Calculated properties

ZnTe containing 11% ZnSe, grown at 1000 °C at an anion share of 0.8 and doped with lithium (10^20.35 cm⁻³) and aluminum (10^20.2 cm⁻³)
functional: HSE (33% exact exchange) with PBEsol spin-orbit shift
thermal ionisation energy of the acceptor: 0.0488 eV